DFT results

In experiments on TlCl (Pm-3m), the density is 7.02 g/cm³. At the PBE level, TlI-type thallium monochloride [Cmcm, orthorhombic] shows a mass per unit volume of 5.999 g/cc, a mean nearest-neighbour distance of 3.010 Å, a cell parameter a of 4.394 Å, a length of lattice vector b of 12.78 Å, a lattice parameter c of 4.727 Å and a minimum distance from Tl to any other atom of 3.010 Å.

According to PBEsol, orthorhombic NbTiSi4 [Amm2, orthorhombic] has a mass per unit volume of 4.912 g/cc, a mean nearest-neighbour distance of 2.502 Å, a cell parameter a of 3.578 Å, a length of lattice vector b of 3.523 Å, a lattice parameter c of 13.58 Å and a Nb-site bond length averaged over the 10 nearest neighbours of 2.697 Å.